Computed values

## FeCu3O6 [Cmmm], F substituting for O (4-fold site), 1 in 18
BEEF-vdW results
remark: not the ground state; doubtful
DOS within ~0.4 eV of EF: 0.515 states/eV per atom
spin polarization near EF: 21.71 %
cell spin magnetic moment: 8.021 Bohr magnetons
largest local magnetic moment (spin contribution): 3.778 Bohr magnetons

## In2MnS2Se2 [Cm], substitutional Cu impurity at the Mn site (Cu_Mn), 1 in every 4 substituted
DFT-r2SCAN results
DOS within ~0.4 eV of EF: 0.176 states/eV per atom
spin polarization near EF: 42.48 %
cell spin magnetic moment: 4.116 Bohr magnetons
largest local magnetic moment (spin contribution): 4.175 Bohr magnetons

## Mn3RuS6 [R-3], neutral interstitial H (H_i), 30-site supercell
DFT-PBEsol results
remark: not the ground state
DOS within ~0.4 eV of EF: 0.556 states/eV per atom
spin polarization near EF: -18.79 %
cell spin magnetic moment: 20.62 Bohr magnetons
largest local magnetic moment (spin contribution): 2.317 Bohr magnetons

## In5ZnMg4 [P-1]
r2SCAN+SOC results
DOS within ~0.4 eV of EF: 0.360 states/eV per atom

## TiHf5C2N4 [C2/m]
DFT-r2SCAN results
DOS within ~0.4 eV of EF: 0.272 states/eV per atom

## Au12Ag3Cu [P4/mmm], neutral Ag interstitial, 32-atom cell
BEEF-vdW results
DOS within ~0.4 eV of EF: 0.267 states/eV per atom

## Sn2Pt5 [P4/mmm], substitutional Bi impurity at the Sn site (Bi_Sn) (12-fold site), Bi doping level: 12.5%
DFT-r2SCAN results
DOS within ~0.4 eV of EF: 0.286 states/eV per atom

## MoHf2N3 [P-6m2]
DFT (LDA) results
DOS within ~0.4 eV of EF: 0.543 states/eV per atom

## AlZr5HfAs2 [Amm2]
DFT (LDA) results
DOS within ~0.4 eV of EF: 0.556 states/eV per atom

## Zn3Cu2Sc3 [P-62m]
DFT-HSE06 results
DOS within ~0.4 eV of EF: 0.623 states/eV per atom

## Pd2PtTe3Se3 [P3m1]
HLE17 results
DOS within ~0.4 eV of EF: 0.449 states/eV per atom

## Ni2La2AsP [P-6m2], neutral missing Ni atom (v_Ni) (next to 3 P), 24-site supercell
DFT-PBEsol results
DOS within ~0.4 eV of EF: 0.555 states/eV per atom

## NbZr2Si2 [P4/mbm], substitutional W impurity at the Nb site (W_Nb), 1 in every 6 substituted
DFT-HSE06 results
DOS within ~0.4 eV of EF: 0.336 states/eV per atom

## Sc5SiSe2S3 [C2/m]
OFR2 results
DOS within ~0.4 eV of EF: 0.236 states/eV per atom

## NbRh5Si [P4/mmm], Fe substituting for Rh (11-fold site), 1 in 20
DFT-HSE06 results
DOS within ~0.4 eV of EF: 0.459 states/eV per atom
spin polarization near EF: 3.65 %
cell spin magnetic moment: 3.576 Bohr magnetons
largest local magnetic moment (spin contribution): 3.505 Bohr magnetons

## rock-salt ScSe [Fm-3m]
r2SCAN-L results
DOS within ~0.4 eV of EF: 0.677 states/eV per atom